Calculated properties

With B3LYP-D4/C-PCM with 12 explicit outer waters, we obtain for the aqueous [Hf(H₂PO₂)(OH)₃(H₂O)₂] complex (octahedral, singlet, ligand bound by 1 O; ligand, in any protonation state: hypophosphite) a mean coordination bond length ⟨Hf–O_lig⟩ of 2.147 angstrom, an average Hf–O distance to the hydroxo ligands of 2.026 angstrom, a mean Hf–O(water) bond distance of 2.286 angstrom, a nHB donated to outer-shell waters of 5 and a number of solute–outer water hydrogen bonds with the solute as acceptor of 6.
With B3LYP-D4/C-PCM with 12 explicit outer waters, we obtain for aqueous [Hf(NO2)(OH)3(H2O)3] (capped octahedral, singlet, ligand bound by 1 O; ligand, in any protonation state: nitrite) a mean coordination bond length ⟨Hf–O_lig⟩ of 2.366 angstrom, an average Hf–O distance to the hydroxo ligands of 2.060 angstrom, a mean Hf–O(water) bond distance of 2.293 angstrom, a nHB donated to outer-shell waters of 7 and a number of solute–outer water hydrogen bonds with the solute as acceptor of 7.
With B3LYP-D4/C-PCM with 12 explicit outer waters, we obtain for aqueous [Hf(SO3)(OH)2(H2O)3] (pentagonal bipyramidal, singlet, ligand bound by 2 O; ligand, in any protonation state: sulfite) a mean coordination bond length ⟨Hf–O_lig⟩ of 2.247 angstrom, an average Hf–O distance to the hydroxo ligands of 2.040 angstrom, a mean Hf–O(water) bond distance of 2.248 angstrom, a nHB donated to outer-shell waters of 6 and a number of solute–outer water hydrogen bonds with the solute as acceptor of 7.